low-density non-crystalline InGaZnO₄ (mass density 5.53 g/cm³), O atom (bonded to 1 Ga and 2 Zn; 2.62 Å from the defect) at interstitial H (charge -1; as H on metal; nearest metals Zn at 1.7 Å, Zn at 1.9 Å, Zn at 2.1 Å, Ga at 2.7 Å and Zn at 2.7 Å) by LAK on r2SCAN geometries (remark: such values missed their lab check; a learned potential made the glass; usually not the lowest form at this charge) => C_Q(¹⁷O) 4.70 MHz